First-principles data

We ran AM05 on TaTiNbW₄Cr [R-3m, No. 166] (R-3m order with 100% unlike pairs) and found that its mean density of states in a window of roughly ±0.4 eV centred on EF is 0.879 states/eV per atom.
We ran r2SCAN on Yb4SiSe3 [P2/c] (remark: doubtful: the average over energy may be far from the value at the Fermi level itself, and can even change the other way) and found that its mean density of states in a window of roughly ±0.4 eV centred on EF is 6.003 states/eV per atom.